Calculated properties

| Compound | Space group | Case | experiment | Theory | Remark | Electron work function [eV] |
|---|---|---|---|---|---|---|
| CuO | P42/mmc | (101) surface, 7.6 Å thick film | CuO (C2/c): work function 5.34 eV (photoelectric threshold of semiconductor, surface possibly not fully clean) | DFT-PBEsol | - | 5.4 |
| Mo4Ta | R-3m | (0001) surface, 18.2 Å thick film | - | DFT-PBE | - | 4.0 |
| RuFe | P4/mmm | (110) surface, 5.4 Å thick film | - | RPBE | doubtful | 4.7 |
| TaP | P-6m2 | (11-20) surface, 8.2 Å thick film | - | WC | - | 4.3 |
| PdPtSe2S2 | P21/c | (001) surface, 8.4 Å thick film | - | DFT-PBE | - | 5.1 |
| Ta2CS | R-3m | (11-20) surface, 8.1 Å thick film | - | DFT-PBEsol | - | 4.1 |
| LiMnAs | P4/nmm | (100) surface, 7.6 Å film | - | DFT-PBEsol | not the ground state | 3.3 |
| delta-SnAu | P63/mmc | (10-10) surface, 15.3 Å thick film | - | DFT-PBE | - | 4.1 |
| Ga2PSb | R-3m | (11-20) surface, 7.4 Å thick film | - | optB88-vdW | - | 4.4 |
| S-phase Al2CuMg | - | (001) surface, 3.5 Å thick film | - | DFT-PBEsol | - | 4.2 |
| NiPtGeSi | - | slab cut parallel to the (010) plane, thickness ~12 Å, Pd replacing the outermost Pt atoms | - | DFT-PBE | - | 4.3 |
| MgCa | R-3m | (11-20) surface, 14.8 Å thick film | - | AM05 | - | 1.8 |
| GeSb2S2Te2 | R3m | ultrathin sheet, 2L | - | rVV10 | doubtful | 6.4 |
| TaNb2CN2 | I4mm | (110) surface, 8.8 Å thick film | - | DFT-r2SCAN | - | 3.2 |
| In | Im-3m | (110) surface, 13.2 Å film | In (tetragonal, I4/mmm): work function 4.12 eV | DFT-PBE | - | 3.8 |
| CsCl-type RhMg | - | (110) surface, 4.4 Å thick film | - | rVV10 | - | 4.1 |